Calculated properties

We ran r2SCAN on BaLaPd2Zn2 [P-3m1, #164] and found that its resistivity times mean free path along worst axis is 27.3 ×10⁻¹⁶ Ω m². We ran r2SCAN on La2Ni4CuAs3 [P-4m2, #115] and found that its resistivity times mean free path along worst axis is 57.6 ×10⁻¹⁶ Ω m². We ran r2SCAN on Ca6AgZn [I4/mmm, #139] and found that its resistivity times mean free path along worst axis is 16.4 ×10⁻¹⁶ Ω m². When La4ScMg3 [P4/mmm] is calculated with r2SCAN, the resistivity times mean free path along worst axis is 45.6 ×10⁻¹⁶ Ω m². We ran r2SCAN on PrCo2P2 [I4/mmm, #139] and found that its resistivity times mean free path along worst axis is 13.8 ×10⁻¹⁶ Ω m² and its spin polarisation of current is 21 %. We ran r2SCAN on Sc2AgS [Cmcm, #63] and found that its resistivity times mean free path along worst axis is 51.3 ×10⁻¹⁶ Ω m². We ran r2SCAN on Sc2CSe [P63/mmc] and found that its resistivity times mean free path along worst axis is 250 ×10⁻¹⁶ Ω m². We ran r2SCAN on Sc3Ru3Ge2As [P-62m, #189] and found that its resistivity times mean free path along worst axis is 195 ×10⁻¹⁶ Ω m². We ran r2SCAN on Ag14ZnSi [Amm2, #38] and found that its resistivity times mean free path along worst axis is 14.9 ×10⁻¹⁶ Ω m². We ran r2SCAN on Zr3ON [R-3] and found that its resistivity times mean free path along worst axis is 23.7 ×10⁻¹⁶ Ω m². When Co2Ni2Pt3 [C2/m] is calculated with r2SCAN, the resistivity times mean free path along worst axis is 12.2 ×10⁻¹⁶ Ω m² and the spin polarisation of current is 49 %. We ran r2SCAN on ScAg2Zn2 [Cm, #8] and found that its resistivity times mean free path along worst axis is 20.7 ×10⁻¹⁶ Ω m².